Computed values

binary-encounter-Bethe (BEB) theory on G0W0 levels//ωB97X-D3(BJ) gives gaseous AlH(OtBu) (name: (tert-butoxo)hydridoaluminium) (remark: not checked against measurements) a peak position of the electron-impact ionization cross section of 71 eV.

HSE06 ΔSCF on r2SCAN+rVV10 geometries predicts that a Si atom (in C6H18BiClSbSi2; bonded to 3 C and Sb; one of 2 alike) of the adsorbed product of the step O-BiCl2* + Sb(SiMe3)3 → O-BiCl(Sb(SiMe3)2)* + SiMe3Cl (earlier: BiCl3 binds at O-H and loses Cl as HCl) on SiO$_{2}$(101) (α-cristobalite, single SiOH: 4.9 nm⁻²) (surface coverage 0.61 nm⁻²) (remark: its lab check passed, but had no case like this; the product may have lower forms; less sure, as electrons probably drifted into a level that the hole pulls down) has a Si 2p3/2 core ionization energy (relative to the vacuum level of the surface with no adsorbate, calibrated using one experimental peak) of 105.42 eV and a Si 2p3/2 chemical shift referenced to the substrate's own Si 2p3/2 line of -3.27 eV.

HSE06 gives an O vacancy next to Cu substituting for Zn in wurtzite zinc oxide (charge 0, spin 1/2, about Cs symmetry, nucleus: Zn with 4 O at 1.96 to 2.00 Å, 3.19 Å from the atom with the most spin) (remark: this charge is never the stable one) a ⁶⁷Zn electric quadrupole coupling e²qQ/h of 4.34 MHz, a quadrupolar asymmetry parameter η$_{Q}$ of 0.51, a ∫(ρ↑ − ρ↓) dV over the atom's Voronoi cell of 0.002 electrons and an integrated d spin density inside the atomic PAW sphere of 0.002 electrons.

PBEsol on r2SCAN+rVV10 geometries gives a shorted MIM capacitor with a wurtzite AlN(0001) dielectric and Pt(111) electrodes (8 cation planes thick, fcc Pt strained to fit the film, abrupt single-domain model, with 1/3 N removed and 1/3 O added for each outermost cation at its top interface, polarized toward the top interface) (remark: not checked against measurements; an electrode reconstructed; an electrode reconstructed in the reference capacitor; includes any change in the interface's reconstruction) an energy change from the stoichiometric interface, relative to N$_{2}$ and O$_{2}$ at 0 K, uncorrected of -3.15 eV per N replaced.